First-principles data

At the HSE06-D3(BJ)//r²SCAN+rVV10 with a CCSD(T) cluster correction level, the etch step (*O)2SiF(OH) + HF(g) + H2O(g) → (*O)2SiF2 + H2O(g) + H2O(g) (HF replacing OH, with H2O as the proton's relay) on α-quartz SiO2(0001) with 9.7 geminal silanols per nm² (1.44 nm² cell) (remark: not checked against measurements) shows a total adsorption energy of the two co-adsorbed reactants (negative for exothermic adsorption) of -0.90 eV, an energy of the separated products relative to the separated reactants of 0.09 eV, an energy change on forming the adsorbed products from the separated reactants of -0.95 eV and an energy to remove the two co-adsorbed product molecules to the gas phase of 1.04 eV. At the ωB97M-V//r²SCAN+rVV10 level, the reaction N-WCl4* + NH3 + NH3 → N-WCl3(NH2)* + NH3·HCl (co-reactant's ligand exchange; following N-H* + WCl5 → N-WCl4* + HCl; the grafted W is bonded to one N of the surface; one surface proton has also moved) on β-phase Si3N4(0001) with surface group densities of 6.0 nm⁻² (NH2) and 6.0 nm⁻² (NH) (1.50 nm² cell) (remark: not checked against measurements) shows an E_coads of both molecules before reaction, negative = bound of -1.37 eV and a pre-desorption reaction energy, from separated reactants to adsorbed products of -0.55 eV. At the r²SCAN+rVV10 level, the etch step (*Ge)2(*GeH)Ge(SH) + H2O(g) + H2O(g) → (*Ge)2(*GeH)Ge(OH) + H2O(g) + H2S(g) (H2O replacing SH, with a second H2O as the proton's relay) on half-SH, half-H terminated Ge(100)-(2×1) surface (one of each per dimer, every SH on the same side of the row) (at a site where one Ge atom starts bonded to S at 2.26, Ge at 2.45, Ge at 2.46, Ge at 2.50 Å, 1.28 nm² cell) (remark: not checked against measurements) shows a total adsorption energy of both molecules before reaction, negative if bound of -1.07 eV, a net reaction energy including product desorption, relative to the separated reactants of 0.46 eV, a ΔE_rxn (separated reactants → separated products, most favourable site found) of 0.40 eV, an energy of the adsorbed product state with respect to the separated reactants of 0.18 eV and a co-desorption energy of the two gaseous products of 0.28 eV. According to HSE06-D3(BJ)//r²SCAN+rVV10 with a ωB97M-V cluster correction, the etch step (*Si)2(*SiH)Si(NH2) + H2O(g) + H2O(g) → (*Si)2Si(NH2)(OH) + *SiH2 + H2O(g) (H2O breaking the Si-Si dimer bond, with a second H2O as the proton's relay) on silicon (100)-(2×1) surface whose dimers each carry one NH2 and one H, with NH2 always on the same side of the row (1.18 nm² cell) (remark: not checked against measurements) has a total adsorption energy of the two co-adsorbed reactants (negative for exothermic adsorption) of -1.06 eV, an energy of the separated products relative to the separated reactants of -1.11 eV, an energy change on forming the adsorbed products from the separated reactants of -1.55 eV and a desorption energy E_des of the volatile product of 0.44 eV.